Crystal  System  Theory  Remark  Ti 2p3/2 BE (vs. EF, one-point calibration to experiment) [eV]
pristine TiN (100) facet  surface Ti atom (bonded to 5 N, and to O of the adsorbate; 0.1 Å above the adsorbate-free surface's top heavy atom; one of 2 alike) beside intact adsorbed MoO2Cl2, surface concentration Γ = 0.86 nm⁻²  r2SCAN ΔSCF on r2SCAN+rVV10 geometries  its lab check passed, but had no case like this; its calibration, in a metal, may not carry over  455.17